Simulation summary

PW91 predicts that the (010) facet of SnGeSi4 (Imm2) (H-terminated 8.1 Å slab) has an ionization potential of 4.54 eV.